- Ba$_2$GeI$_6$ (R$\bar{3}$m): PET-OMAD-S+D3(BJ) (machine-learned potential) E$_{form}$ -1.5 eV per atom
- Mg$_2$Ir$_2$Al (Immm): DFT-r2SCAN electronic density of states near the Fermi level (within about 0.2 eV) 0.374 states/eV per atom, free-carrier plasma energy averaged over all directions 4.435 eV, orientation-averaged ρλ product 16.96 10⁻¹⁶ Ω m²